TlMnF4 (C2/c) by HSE06, on the structure from r2SCAN+U, of the electrons alone, at long wavelengths → optical anisotropy Δn 0.008, index of refraction 1.738